Within r2SCAN+rVV10, NaInGaI3 in P21/m is found to have an In 5s orbital occupancy per atom of 1.9, an indium 5s band centre (filled states only, valence band top at zero) of -3.39 eV, an In 5p orbital occupancy per atom of 1.0, a Ga 4s orbital occupancy per atom of 1.5, a gallium 4s band centre (filled states only, valence band top at zero) of -4.93 eV and a Ga 4p orbital occupancy per atom of 1.5.